- Ga-substituted wurtzite Al0.75Sc0.25N (8.33% cation-site substitution), (0001) film at 0% biaxial strain, one quasi-random Al32Sc12Ga4N48 cell, single domain: r2SCAN (remark: not checked against measurements) piezoelectric constant e33 2.05 C/m², piezoelectric constant e31 -0.66 C/m², piezoelectric constant e15 -0.26 C/m², piezoelectric constant e31,f of a clamped film -1.66 C/m²
- gas-phase dissociative ionization e⁻ + ZrCl(OMe) → Zr(OMe)⁺ + Cl + 2 e⁻: r2SCAN-D4//ωB97X-D3(BJ) (remark: not checked against measurements; a ground state's spin is unsure) thermochemical threshold energy at 0 K 11.14 eV
- cubic Ir (Fm-3m, cubic), suspended (111)-oriented film, 1.11 nm in thickness,, 5 atomic layers, with 7.8 N atoms/nm² adsorbed in an ordered layer on the top face, 300 K, current along [10-1], by projection on atomic spheres: r2SCAN (remark: the adsorbed layer is unstable against desorbing as molecules) share of the ballistic conductance (on the adsorbed N) 1.6 %, share of the ballistic conductance (layer 1 from the top) 15.9 %, share of the ballistic conductance (layer 2 from the top) 20.8 %, share of the ballistic conductance (layer 3 from the top) 16.7 %, share of the ballistic conductance (layer 4 from the top) 20.1 %, share of the ballistic conductance (layer 5 from the top) 24.9 %
- clean Si(001)-2×1, band of the Si-H stretch of SiH bonded to C and two Si (one mode per cell) at the reacting site after the step Si2H6(g) → Si2H5* + H* (at the two atoms of one dimer (bare Si and bare C)), 2.4 nm² cell: rev-vdW-DF2 (remark: not checked against measurements; the product may have lower forms) infrared intensity (per cell, field normal to the surface) 6.9 km/mol